We ran DFT (LDA) on the Sc<sub>4</sub>Au<sub>3</sub>Ge(10-10) surface (R-3m) (film thickness 4.1 Å) and found that its density of states within about 0.2 eV of the Fermi level is 0.923 states/eV per atom. Experiment gives undoped Sb2S3 (orthorhombic) a band gap of 1.7 eV (0 K, approximate). When Se at the S position (Se<sub>S</sub>) (site 1 of 6) in Sb<sub>2</sub>S<sub>3</sub> (P-1) (substituted fraction x = 1/24) is calculated with HSE06+D3(BJ), the theoretical widest gap near the Fermi level is 2.281 eV and the theoretical gap between filled and empty levels is 2.281 eV. We ran mBEEF on Au at the Ag position (Au<sub>Ag</sub>) (11-fold site) in YAg<sub>6</sub>Al<sub>4</sub> (P-6m2) (substituted fraction x = 1/18) and found that its density of states within about 0.4 eV of the Fermi level is 0.325 states/eV per atom. We ran DFT-r2SCAN on a (11-20) surface slab of GdB<sub>2</sub> (ca. 8 Å thick, outermost gadolinium exchanged for hafnium) and found that its net moment is 1.42 μB/atom. When Ga<sub>6</sub>AlP<sub>6</sub>As (R3m) is calculated with DFT-r2SCAN, the theoretical widest gap near the Fermi level is 1.569 eV and the theoretical gap between filled and empty levels is 1.569 eV. We ran HSEsol on the (11-20) surface of Hg2Zn2SeTe3 (P3m1) (10.9 Å film) and found that its theoretical band gap is 1.47 eV. When Bi<sub>3</sub>Sb<sub>5</sub>P<sub>6</sub>Se<sub>2</sub> (Cm) is calculated with DFT-PBEsol, the mean distance from Bi to its 6 nearest neighbours is 2.920 Å and the mean distance from Sb to its 6 nearest neighbours is 2.911 Å. Measurements on ReO3 (Pm-3m) find a formation enthalpy of -620 kJ/mol (298 K). We ran DFT-r2SCAN on ReO<sub>3</sub> (P6/mmm) and found that its energy of formation is -1.37 eV/atom. When the Rb<sub>2</sub>Hg<sub>2</sub>SnI<sub>4</sub>(101) surface (I4/mmm) (film thickness 18.8 Å) is calculated with DFT-r2SCAN, the ionization energy is 4.54 eV. When FeIr5 (Cmmm) is calculated with mBEEF, the density of states within about 0.4 eV of the Fermi level is 0.943 states/eV per atom and the largest spin moment on one atom is 3.207 μB. We ran DFT-HSE06 on Mg2MnGaN4 (Pmn21) and found that its lattice constant a is 6.358 Å, its lattice constant b is 5.698 Å, its lattice constant c is 5.133 Å, its density is 4.096 g/cm³, its mean distance to the nearest neighbour is 1.857 Å and its shortest distance between two atoms is 1.754 Å. When Mn at the Mg position (Mn<sub>Mg</sub>) (site 1 of 2) in Mg<sub>3</sub>Pt<sub>12</sub>Ge (P4/mmm) (substituted fraction x = 1/6) is calculated with DFT-r2SCAN, the substitution energy is 0.42 eV.